DFT results

PET-OMAD-S (machine-learned potential) run on triclinic Hg4Mg2S3Se3 (space group P1, triclinic) finished: cell volume per atom = 26.0 Å^3/atom
HSE06+D3(BJ) run on monoclinic NbS4Sn (space group C2/m, monoclinic) finished: cell volume per atom = 20.4 Å^3/atom